tetragonal AgAl₅Ga (P4/mmm) was studied in PBEsol+D3(BJ), where its density of electronic states g(E) within roughly 0.4 eV on either side of the Fermi level equals 0.381 states/eV per atom.
Within r²SCAN+D3(BJ), nitrogen on the oxygen site (site 3 of 3) in monoclinic O₅Ru₂ (C2/c) (1-in-20 replacement) is found to have a density of electronic states g(E) within roughly 0.4 eV on either side of the Fermi level of 0.583 states/eV per atom.
trigonal CoO₆SeSr (P312) was studied in r²SCAN+rVV10 (remark: doubtful: the run may have ended in a false, metastable or unconverged electronic or spin state), where its density of electronic states g(E) within roughly 0.4 eV on either side of the Fermi level equals 0.312 states/eV per atom, its spin polarization near the Fermi level equals -95.10 % and its largest local magnetic moment (spin contribution) equals 0.658 Bohr magnetons.
trigonal C₈MoSi₇ (P3m1) was studied in GFN1-xTB (tight binding), where its density of electronic states g(E) within roughly 0.4 eV on either side of the Fermi level equals 0.124 states/eV per atom.
tetragonal Al₃Ba₂Ga₄Mg (P4̄m2) was studied in HSE12s, where its density of electronic states g(E) within roughly 0.4 eV on either side of the Fermi level equals 0.266 states/eV per atom.
Within HISS, Pt8Sb (I4/mmm) is found to have a density of electronic states g(E) within roughly 0.4 eV on either side of the Fermi level of 0.696 states/eV per atom.
Within r2SCAN, mercury on the indium site (12-fold site) in tetragonal FeIn₅La (P4/mmm) (1-in-20 replacement) (remark: not the ground state) is found to have a density of electronic states g(E) within roughly 0.4 eV on either side of the Fermi level of 0.527 states/eV per atom, a spin polarization near the Fermi level of -20.47 %, a net spin magnetization integrated over the cell of 8.451 Bohr magnetons and a largest local magnetic moment (spin contribution) of 2.545 Bohr magnetons.
Mn substituting for V in B2 VRu (Pm-3m) (6.25% Mn) was studied in r²SCAN+rVV10 (remark: doubtful: the cells may be in different spin or electronic states, so their differences needn't come from the stated change), where its density of electronic states g(E) within roughly 0.4 eV on either side of the Fermi level equals 0.954 states/eV per atom.
Within OFR2, tetragonal Ag₂AuIn (I4̄m2) is found to have a density of electronic states g(E) within roughly 0.4 eV on either side of the Fermi level of 0.301 states/eV per atom.
Within r2SCAN, palladium on the platinum site (next to 8 Pt and 4 Y) in tetragonal CrPt₆Y (P4/mmm) (1-in-24 replacement) is found to have a density of electronic states g(E) within roughly 0.4 eV on either side of the Fermi level of 0.897 states/eV per atom, a spin polarization near the Fermi level of 32.60 %, a net spin magnetization integrated over the cell of 11.74 Bohr magnetons and a largest local magnetic moment (spin contribution) of 3.252 Bohr magnetons.
Within PBEsol, Zn substituting for Mo in A15 Mo3Pt (Pm-3n) (1 in 24) is found to have a density of electronic states g(E) within roughly 0.4 eV on either side of the Fermi level of 0.952 states/eV per atom.
Within r2SCAN, Mg2Rh5AlB2 (P4/mbm) is found to have a density of electronic states g(E) within roughly 0.4 eV on either side of the Fermi level of 0.262 states/eV per atom.
A neutral vacancy on the niobium sublattice (site 1 of 4) in triclinic C₆Nb₄TaTi (P1) (calculated in a cell of 36 atoms) was studied in r2SCAN, where its density of electronic states g(E) within roughly 0.4 eV on either side of the Fermi level equals 0.288 states/eV per atom.
A neutral vacancy on the titanium sublattice (site 1 of 2) in tetragonal ordered TiMnRhGa₀.₅Al₀.₅ (P4̄m2) (calculated in a cell of 32 atoms) was studied in PBEsol, where its density of electronic states g(E) within roughly 0.4 eV on either side of the Fermi level equals 0.647 states/eV per atom, its spin polarization near the Fermi level equals -20.41 %, its net spin magnetization integrated over the cell equals 11.48 Bohr magnetons and its largest local magnetic moment (spin contribution) equals 3.090 Bohr magnetons.
Within r²SCAN+rVV10, a neutral carbon interstitial in hexagonal Al₃Cu₃Ni₂ (P6̄2m) (calculated in a cell of 24 atoms) is found to have a density of electronic states g(E) within roughly 0.4 eV on either side of the Fermi level of 0.343 states/eV per atom.
Within HSE06, Y6Pd4MgGa (I4/mmm) is found to have a density of electronic states g(E) within roughly 0.4 eV on either side of the Fermi level of 0.514 states/eV per atom, a highest Γ-point phonon frequency of the simulation cell of 250.7 1/cm and a mixing energy relative to Y₃Pd₂Mg and Y₃Pd₂Ga in the P4/mmm structure of -1.689 meV atom⁻¹.
Within r2SCAN, a neutral scandium interstitial in tetragonal InNiSc₂ (P4/mmm) (calculated in a cell of 32 atoms) is found to have a density of electronic states g(E) within roughly 0.4 eV on either side of the Fermi level of 0.610 states/eV per atom.
Within PBEsol, orthorhombic C₃Ti₃V (Cmcm) is found to have a density of electronic states g(E) within roughly 0.4 eV on either side of the Fermi level of 0.454 states/eV per atom, a G_H of 137.4 GPa, a VRH-averaged elastic modulus E of 341.4 GPa, a Poisson's ratio (Voigt–Reuss–Hill average) of 0.243, an aggregate compressional wave velocity V_P of 8.964 km s⁻¹ and a S-wave velocity of the polycrystalline material of 5.225 km s⁻¹.
Within MS-PBEl, NbWS4 (Cm) is found to have a density of electronic states g(E) within roughly 0.4 eV on either side of the Fermi level of 0.353 states/eV per atom.
Within r²SCAN+SOC, monoclinic Nb₅Rh (P2/m) is found to have a density of electronic states g(E) within roughly 0.4 eV on either side of the Fermi level of 0.815 states/eV per atom.
As substituting for Ge (9-fold site) in Sc3Ni4Ge4 (Immm) (1 in 12) was studied in r²SCAN+rVV10, where its density of electronic states g(E) within roughly 0.4 eV on either side of the Fermi level equals 0.488 states/eV per atom.
tetragonal Ba₂PdPt₃Zn₄ (P4̄m2) was studied in OFR2, where its density of electronic states g(E) within roughly 0.4 eV on either side of the Fermi level equals 0.339 states/eV per atom.
LaN2 (I4/mmm) was studied in r2SCAN, where its density of electronic states g(E) within roughly 0.4 eV on either side of the Fermi level equals 0.569 states/eV per atom.
Within r2SCAN, a neutral yttrium-on-nickel antisite in hexagonal Ni₂YZn₃ (P6/mmm) (calculated in a cell of 36 atoms) is found to have a density of electronic states g(E) within roughly 0.4 eV on either side of the Fermi level of 0.532 states/eV per atom.